First-principles data

Calculations on Mo$_2$Mn$_6$P$_3$ (Pmmn) with r²SCAN yield a plasma frequency of 1.43 eV, a rms Fermi velocity of 1.29 ×10⁵ m/s, a resistivity times mean free path of 34.3 ×10⁻¹⁶ Ω m², a lowest plasma frequency of 1.16 eV, a highest plasma frequency of 1.70 eV and a resistivity times mean free path along best axis of 26.7 ×10⁻¹⁶ Ω m².

Calculations on Zr$_2$TiIn$_2$ (C2/m) with r²SCAN yield a plasma frequency of 2.41 eV, a rms Fermi velocity of 3.26 ×10⁵ m/s, a resistivity times mean free path of 29.2 ×10⁻¹⁶ Ω m², a lowest plasma frequency of 1.94 eV, a highest plasma frequency of 2.93 eV and a resistivity times mean free path along best axis of 20.4 ×10⁻¹⁶ Ω m².

Calculations on CoInSn$_2$Te (P4/mmm) with r²SCAN+rVV10 yield a plasma frequency of 1.38 eV, a rms Fermi velocity of 3.76 ×10⁵ m/s, a resistivity times mean free path of 106 ×10⁻¹⁶ Ω m², a lowest plasma frequency of 1.26 eV, a highest plasma frequency of 1.58 eV and a resistivity times mean free path along best axis of 97.5 ×10⁻¹⁶ Ω m².

With r²SCAN, we obtain for La$_3$Cu$_4$Si$_4$ (Immm) a plasma frequency of 2.63 eV, a rms Fermi velocity of 4.21 ×10⁵ m/s, a resistivity times mean free path of 32.0 ×10⁻¹⁶ Ω m², a lowest plasma frequency of 2.12 eV, a highest plasma frequency of 3.35 eV and a resistivity times mean free path along best axis of 20.8 ×10⁻¹⁶ Ω m².

Calculations on Hf$_2$ZrZn$_6$ (P6/mmm) with r²SCAN yield a plasma frequency of 4.43 eV, a rms Fermi velocity of 4.53 ×10⁵ m/s, a resistivity times mean free path of 12.0 ×10⁻¹⁶ Ω m², a lowest plasma frequency of 4.34 eV, a highest plasma frequency of 4.60 eV and a resistivity times mean free path along best axis of 10.6 ×10⁻¹⁶ Ω m².

With r²SCAN+U, we obtain for monoclinic Ni1 O4 P1 (C2) a plasma frequency of 0.79 eV, a rms Fermi velocity of 1.68 ×10⁵ m/s, a resistivity times mean free path of 137 ×10⁻¹⁶ Ω m², a lowest plasma frequency of 0.47 eV, a highest plasma frequency of 0.94 eV and a resistivity times mean free path along best axis of 103 ×10⁻¹⁶ Ω m².

With r²SCAN, we obtain for Sc$_4$NTe$_3$ (Cmmm) a plasma frequency of 2.11 eV, a rms Fermi velocity of 2.45 ×10⁵ m/s, a resistivity times mean free path of 29.7 ×10⁻¹⁶ Ω m², a lowest plasma frequency of 1.64 eV, a highest plasma frequency of 2.82 eV and a resistivity times mean free path along best axis of 17.9 ×10⁻¹⁶ Ω m².

Calculations on ScMgRu (Cmcm) with r²SCAN yield a plasma frequency of 4.28 eV, a rms Fermi velocity of 5.25 ×10⁵ m/s, a resistivity times mean free path of 15.0 ×10⁻¹⁶ Ω m², a lowest plasma frequency of 3.66 eV, a highest plasma frequency of 4.82 eV and a resistivity times mean free path along best axis of 12.3 ×10⁻¹⁶ Ω m².

With r²SCAN, we obtain for CrNi$_5$Ir$_6$ (C2/m) a plasma frequency of 4.60 eV, a rms Fermi velocity of 3.22 ×10⁵ m/s, a resistivity times mean free path of 8.23 ×10⁻¹⁶ Ω m², a lowest plasma frequency of 4.13 eV, a highest plasma frequency of 5.27 eV and a resistivity times mean free path along best axis of 6.55 ×10⁻¹⁶ Ω m².

Calculations on NbPdPtAl (P4mm) with r²SCAN yield a plasma frequency of 5.68 eV, a rms Fermi velocity of 5.97 ×10⁵ m/s, a resistivity times mean free path of 9.71 ×10⁻¹⁶ Ω m², a lowest plasma frequency of 4.71 eV, a highest plasma frequency of 6.10 eV and a resistivity times mean free path along best axis of 8.27 ×10⁻¹⁶ Ω m².

With r²SCAN, we obtain for Ca$_2$Ni$_{12}$P$_7$ (P$\bar{6}$) a plasma frequency of 2.51 eV, a rms Fermi velocity of 2.03 ×10⁵ m/s, a resistivity times mean free path of 17.6 ×10⁻¹⁶ Ω m², a lowest plasma frequency of 1.85 eV, a highest plasma frequency of 3.47 eV and a resistivity times mean free path along best axis of 10.1 ×10⁻¹⁶ Ω m².

Calculations on Hf$_6$IrTe$_2$ (P$\bar{6}$2m) with r²SCAN yield a plasma frequency of 3.50 eV, a rms Fermi velocity of 4.43 ×10⁵ m/s, a resistivity times mean free path of 18.0 ×10⁻¹⁶ Ω m², a lowest plasma frequency of 1.75 eV, a highest plasma frequency of 5.55 eV and a resistivity times mean free path along best axis of 7.26 ×10⁻¹⁶ Ω m².

Calculations on Sc2Ti4Si3N3 (C2/c) with r²SCAN yield a plasma frequency of 3.12 eV, a rms Fermi velocity of 3.37 ×10⁵ m/s, a resistivity times mean free path of 19.9 ×10⁻¹⁶ Ω m², a lowest plasma frequency of 2.09 eV, a highest plasma frequency of 3.62 eV and a resistivity times mean free path along best axis of 16.4 ×10⁻¹⁶ Ω m².

Calculations on PtGa$_2$Al$_6$ (Immm) with r²SCAN yield a plasma frequency of 4.71 eV, a rms Fermi velocity of 8.23 ×10⁵ m/s, a resistivity times mean free path of 19.6 ×10⁻¹⁶ Ω m², a lowest plasma frequency of 4.07 eV, a highest plasma frequency of 5.55 eV and a resistivity times mean free path along best axis of 14.4 ×10⁻¹⁶ Ω m².

Calculations on SrMg$_3$In$_4$ (P4/mmm) with r²SCAN yield a plasma frequency of 6.48 eV, a rms Fermi velocity of 10.7 ×10⁵ m/s, a resistivity times mean free path of 13.2 ×10⁻¹⁶ Ω m², a lowest plasma frequency of 6.05 eV, a highest plasma frequency of 6.69 eV and a resistivity times mean free path along best axis of 12.8 ×10⁻¹⁶ Ω m².

With r²SCAN, we obtain for Cr$_2$Ni$_5$Rh (Immm) a plasma frequency of 4.84 eV, a rms Fermi velocity of 2.92 ×10⁵ m/s, a resistivity times mean free path of 6.93 ×10⁻¹⁶ Ω m², a lowest plasma frequency of 4.69 eV, a highest plasma frequency of 4.93 eV and a resistivity times mean free path along best axis of 6.57 ×10⁻¹⁶ Ω m².

Calculations on Mg$_3$Ag$_7$Zn$_2$ (I4/mmm) with r²SCAN yield a plasma frequency of 7.97 eV, a rms Fermi velocity of 12.2 ×10⁵ m/s, a resistivity times mean free path of 9.77 ×10⁻¹⁶ Ω m², a lowest plasma frequency of 7.86 eV, a highest plasma frequency of 8.02 eV and a resistivity times mean free path along best axis of 9.43 ×10⁻¹⁶ Ω m².

Calculations on Ir$_2$CuSi (Fm$\bar{3}$m) with r²SCAN yield a plasma frequency of 6.20 eV, a rms Fermi velocity of 8.20 ×10⁵ m/s and a resistivity times mean free path of 10.8 ×10⁻¹⁶ Ω m².

With r²SCAN, we obtain for La$_2$Pt$_4$Ge$_3$Bi (P$\bar{4}$m2) a plasma frequency of 4.35 eV, a rms Fermi velocity of 5.30 ×10⁵ m/s, a resistivity times mean free path of 14.5 ×10⁻¹⁶ Ω m², a lowest plasma frequency of 3.65 eV, a highest plasma frequency of 4.66 eV and a resistivity times mean free path along best axis of 12.6 ×10⁻¹⁶ Ω m².

Calculations on Mg2PdCu (P4/mmm) with r²SCAN yield a plasma frequency of 7.80 eV, a rms Fermi velocity of 10.3 ×10⁵ m/s, a resistivity times mean free path of 8.61 ×10⁻¹⁶ Ω m², a lowest plasma frequency of 7.48 eV, a highest plasma frequency of 7.96 eV and a resistivity times mean free path along best axis of 8.55 ×10⁻¹⁶ Ω m².

With r²SCAN, we obtain for BaMgAgGe$_2$ (I$\bar{4}$m2) a plasma frequency of 4.00 eV, a rms Fermi velocity of 7.40 ×10⁵ m/s, a resistivity times mean free path of 23.1 ×10⁻¹⁶ Ω m², a lowest plasma frequency of 3.67 eV, a highest plasma frequency of 4.16 eV and a resistivity times mean free path along best axis of 22.2 ×10⁻¹⁶ Ω m².

Calculations on MgPd3Sb2 (C2/m) with r²SCAN yield a plasma frequency of 3.56 eV, a rms Fermi velocity of 5.06 ×10⁵ m/s, a resistivity times mean free path of 20.8 ×10⁻¹⁶ Ω m², a lowest plasma frequency of 2.74 eV, a highest plasma frequency of 4.28 eV and a resistivity times mean free path along best axis of 14.9 ×10⁻¹⁶ Ω m².

With r²SCAN, we obtain for Ta$_3$AsS$_3$ (P6$_3$/m) a plasma frequency of 2.23 eV, a rms Fermi velocity of 3.27 ×10⁵ m/s, a resistivity times mean free path of 35.9 ×10⁻¹⁶ Ω m², a lowest plasma frequency of 1.33 eV, a highest plasma frequency of 3.37 eV and a resistivity times mean free path along best axis of 15.9 ×10⁻¹⁶ Ω m².

Calculations on La$_6$Sb$_5$Se (C2/m) with r²SCAN+rVV10 yield a plasma frequency of 2.59 eV, a rms Fermi velocity of 6.09 ×10⁵ m/s, a resistivity times mean free path of 45.3 ×10⁻¹⁶ Ω m², a lowest plasma frequency of 2.53 eV, a highest plasma frequency of 2.69 eV and a resistivity times mean free path along best axis of 41.9 ×10⁻¹⁶ Ω m².